Calculated properties

According to r2SCAN+rVV10, cubic Rb2PbCl6(110) on cubic GaSb(110) has a work of separation per unit area of 0.82 J/m², a shortest distance across the interface of 2.25 Å and an interfacial dipole shift of 1.17 eV.